HSE06 predicts that an oxygen–yttrium divacancy in bixbyite yttria (charge -2, spin 1/2, on the Y site with 6 O at a mean 2.28 Å, about C1 symmetry, nucleus: Y with 5 O at 2.20 to 2.35 Å, with the most spin) (remark: hardly checked against measurements for such a metal; the orbital term is left out, and may be large; the isotropic part lacks core polarization) has a ⁸⁹Y isotropic hyperfine coupling constant of -98.1 MHz and an Y-89 axial HFCC b (A∥ = a_iso + 2b) of -5.34 MHz.
r2SCAN+rVV10 predicts that the etch step (*O)3Si(OH) + HF(g) → (*O)2SiF(OH) + *OH (HF breaking the Si-O back bond) on α-quartz SiO2(10-10) with 7.6 × 10¹⁴ vicinal silanols cm⁻² (periodic slab with a lateral area of 1.31 nm²) (remark: charges from the smooth valence density) has a Σq_Bader (gas-derived atoms, TS) of -0.12 e and a total Bader charge of the gas-derived atoms in the adsorbed product state of -0.18 e.
r2SCAN gives a Zn atom (bonded to 4 O; 3.90 Å from the defect) at an O vacancy holding one H (charge +1; as H on metal; the missing O was bonded to 2 Ga and 2 Zn; nearest metals Ga at 1.8 Å, Ga at 1.9 Å, Zn at 2.5 Å, Zn at 2.7 Å and Zn at 3.3 Å) in amorphous In-Ga-Zn-O (In:Ga:Zn = 1:1:4) (remark: such values missed their lab check; a learned potential made the glass; includes a lasting rearrangement of the glass) a ⁶⁷Zn quadrupole coupling constant (C_Q) of -10.6 MHz and a quadrupolar asymmetry parameter η_Q of 0.69.
r2SCAN gives the (110) facet of titanium aluminide (No. 123) (L1₀, 16.9 Å slab, relaxed 1×1 cell, cleaved between planes 1.41 Å apart into Al- and Ti-terminated faces, top Ti atom of the Ti-terminated face) (remark: r2SCAN probably overstates the clean faces' magnetism) a z − z_bulk (z along the outward surface normal) of -0.12 Å, a magnitude of the lateral shift from the unrelaxed bulk position of 0.00 Å, a Bader charge of 0.49 e, a closest Ti–Ti separation of 2.688 Å and a local magnetic moment of 1.12 μ_B.
HSE06-D3//r2SCAN+rVV10 predicts that acetylacetone (enol) adsorbed on Si(111), with one OH on each top Si atom (coverage 0.87 per nm², intact) (remark: not checked against measurements; an idealized termination) has an adsorption energy E_ads (negative = exothermic) of -0.79 eV.
rev-vdW-DF2 on r2SCAN+rVV10 geometries predicts that isolated Zr atom on defective free-standing ML GaS (one V_S, upper face) (remark: not checked against measurements; may not be converged; a trap on the path costs more to leave; from below, a trap on the path costs more to leave; leaving the opening costs more) has a crossing barrier from the upper face to the lower face, with the landed adatom as initial state of 0.97 eV and a penetration barrier from below, relative to the landing site of 0.17 eV.
rev-vdW-DF2 gives subsurface interstitial B under the Ni-terminated δ-Ni2Si(100) surface (axes b < a < c, 1.9 B atoms/nm², most stable site up to 2.15 Å deep) a smallest of the three boron vibration frequencies in the rigid-lattice approximation of 324 1/cm, an intermediate frequency among the three frozen-host vibrational modes of the boron atom of 410 1/cm and a wavenumber ν̃ of the highest of three localised boron vibrations in a static lattice of 506 1/cm.
r2SCAN ΔSCF on r2SCAN+rVV10 geometries gives a surface Hf atom (bonded to 7 O; 2.0 Å below the adsorbate-free surface's top heavy atom) beside intact adsorbed Hf(NEtMe)4 on (-111) face of monoclinic-phase HfO2 hydroxylated to 2.3 terminal and 2.3 bridging OH nm⁻² with 2.3 coadsorbed H2O nm⁻² (0.76 nm⁻² coverage) (remark: its lab check passed, but had no case like this; its calibration, in a metal, may not carry over; at best metastable, as a reacted form is lower; a bond of the surface opens; less sure for a transition metal in a compound) a Hf 4f7/2 core-level binding energy (CLBE, from the surface's pre-adsorption vacuum level, aligned to one measured peak) of 21.08 eV.
harmonic transition-state theory on optB88-vdW//rev-vdW-DF2 predicts that the reaction Ru(MeCp)2* → Ru(MeCp)* + (MeCp)* on Ru(0001) precovered with 7.5 NH per nm² (simulation cell of 1.59 nm² in the surface plane) (remark: the same calculation in rev-vdW-DF2 missed its lab check on clean surfaces' barriers; the layer has a lower arrangement that the search missed; DFT didn't follow the whole path; may be too fast, as any rise to the separated fragments isn't counted) has a base-10 logarithm of the forward reaction rate constant in s⁻¹ at 200 °C of -8.6, a base-10 logarithm of the forward reaction rate constant in s⁻¹ at 300 °C of -4.8, a base-10 logarithm of the forward reaction rate constant in s⁻¹ at 400 °C of -2.1 and a decadic logarithm of the reactive sticking coefficient at 300 °C in the absence of blocking by the layer of -12.5.
RPA@PBEsol//r2SCAN+rVV10 predicts that the reaction 1/2 H2(g) → H(surface) on monolayer-H-terminated 4H-SiC(000-1), one H per surface C atom, after adsorbing 6.1 H per nm² (lateral cell area of 0.98 nm²) (remark: r2SCAN+rVV10 missed its lab check on metals; a rebuilt layer, which a real surface needn't reach; on the hexagonally stacked one of this polytype's two terraces) has a mean energy of reaction for building up this coverage from zero of 0.13 eV.
HSE06 on r2SCAN geometries predicts that an O atom (bonded to 2 Ga and 1 Zn; 3.95 Å from the defect) at interstitial H (charge -1; as a hydroxyl; nearest metals Zn at 2.3 Å, Ga at 2.4 Å, Zn at 2.9 Å, Ga at 2.9 Å and Ga at 3.1 Å) in amorphous Ga-Zn oxide (Ga:Zn = 2:1) (remark: such values missed their lab check; a learned potential made the glass; metals trap two of the electrons; includes a lasting rearrangement of the glass) has an electric quadrupole coupling constant C_Q of the O-17 nucleus of 5.98 MHz.
r2SCAN+rVV10//rev-vdW-DF2 gives the reaction N2O* → NO* + N* on Mo(110) with 1.1 toluene per nm² preadsorbed (simulation cell of 1.75 nm² in the surface plane) (remark: the same calculation in rev-vdW-DF2 missed its lab check on clean surfaces' barriers; an adsorbed state may be short-lived; it may split as it lands; the top lies below the separated reactants or products) an E_TS − E_IS, with the adsorbed reactant as initial state of -0.05 eV.